When Fe_Sn (7-fold site) in Ru3Sn7 (Im-3m) (sublattice concentration 1/28) is calculated with PBEsol (remark: doubtful: the moment doesn't fit the electron count, so bands are partly filled on this k-mesh), the calculated gap between filled and empty levels is 0.000 eV.
We ran r2SCAN on MgPbSn2Te4 (P2/m) and found that its calculated gap between filled and empty levels is 0.135 eV.
We ran HSE06 on Ge_P^{0} in Ge3P4 (P-43m) (supercell of 28 atoms) and found that its calculated gap between filled and empty levels is 0.000 eV.
When Si_Ga (site 2 of 7) in InGa7As8 (Pm) (sublattice concentration 1/14) is calculated with PBEsol, the calculated gap between filled and empty levels is 0.000 eV.
We ran LDA on Ta_Hf in HfPdSi (Pnma) (sublattice concentration 1/16) and found that its calculated gap between filled and empty levels is 0.000 eV.
When Ta_V (site 2 of 3) in Ba2V3O9 (P2_1) (sublattice concentration 1/6) is calculated with HSE06, the calculated gap between filled and empty levels is 3.030 eV, the net spin moment of the cell is 2 μB and the largest spin moment on one atom is 0.780 μB.
We ran r2SCAN+D3(BJ)-ATM on In_W in WMo3Se7Te (P3m1) (sublattice concentration 1/4) and found that its calculated gap between filled and empty levels is 0.000 eV.
We ran WC on Va_Ga^{0} (site 5 of 6) in Ga6P5Sb (P3m1) (supercell of 48 atoms) (remark: doubtful: the moment doesn't fit the electron count, so bands are partly filled on this k-mesh) and found that its calculated gap between filled and empty levels is 0.000 eV.
When Va_Br^{0} in TlGeSbBr6 (P312) (supercell of 27 atoms) is calculated with GW (G0W0@r2SCAN), the calculated gap between filled and empty levels is 1.822 eV.
When Ag3CuO2 (R-3m) is calculated with optPBE-vdW, the calculated gap between filled and empty levels is 0.135 eV.
We ran HSE06 on Si_N (next to 4 Sc and 2 Y) in YSc6InN8 (C2/m) (sublattice concentration 1/16) (remark: doubtful: a missing or small moment may come from starting with too little spin, or none) and found that its calculated gap between filled and empty levels is 0.000 eV.
We ran LC-ωPBE on Mg2ScBiO6 (R3) and found that its calculated gap between filled and empty levels is 9.532 eV.
We ran HSE06 on Cu4Hf3Sn4 (I-42m) and found that its calculated gap between filled and empty levels is 0.000 eV.
We ran HSE06 on As_P in SrRuP2O8 (C2/m) (sublattice concentration 1/6) and found that its calculated gap between filled and empty levels is 1.968 eV, its net spin moment of the cell is 6 μB and its largest spin moment on one atom is 1.301 μB.
When Te substituting for Sn in Cu2HgSnS4 (I-42m) (1 in 5) is calculated with PBEsol, the calculated gap between filled and empty levels is 0.189 eV.
When Zn_Bi in trirutile-type MgBi2O6 (sublattice concentration 1/8) is calculated with PBEsol (remark: doubtful: the moment doesn't fit the electron count, so bands are partly filled on this k-mesh), the calculated gap between filled and empty levels is 0.000 eV.
When Sn_Ga (site 1 of 2) in In5Ga2As7 (Cm) (sublattice concentration 1/6) is calculated with HSE06, the calculated gap between filled and empty levels is 0.000 eV.
When W_Hf in hafnium oxide (HfO2) (Pca2_1) (sublattice concentration 1/8) is calculated with HSE06, the calculated gap between filled and empty levels is 2.776 eV, the net spin moment of the cell is 2 μB and the largest spin moment on one atom is 1.568 μB.
We ran DSH on Va_Te^{0} (next to 3 Be and 1 Hg) in Be3HgZn2Te6 (P3m1) (supercell of 36 atoms) (remark: doubtful: the moment doesn't fit the electron count, so bands are partly filled on this k-mesh) and found that its calculated gap between filled and empty levels is 0.000 eV, its net spin moment of the cell is 1 μB and its largest spin moment on one atom is 0.136 μB.
We ran PBEsol on In_As^{0} (site 1 of 5) in In4Al2As5Sb (P3m1) (supercell of 36 atoms) (remark: doubtful: the moment doesn't fit the electron count, so bands are partly filled on this k-mesh) and found that its calculated gap between filled and empty levels is 0.000 eV.
We ran r2SCAN+D3(BJ)-ATM on In_Sb^{0} (site 1 of 4) in In5AlAs2Sb4 (Pm) (supercell of 24 atoms) and found that its calculated gap between filled and empty levels is 0.000 eV.
We ran HSE06 on MgCu2P2O8 (P1) and found that its calculated gap between filled and empty levels is 3.667 eV and its largest spin moment on one atom is 0.806 μB.
We ran HISS on a neutral F vacancy in a sheet of CuF3 (32-atom cell) and found that its calculated gap between filled and empty levels is 0.910 eV, its net spin moment of the cell is 15 μB and its largest spin moment on one atom is 1.337 μB.
When Ga8P5Sb3 (Pm) is calculated with LDA, the calculated gap between filled and empty levels is 0.037 eV.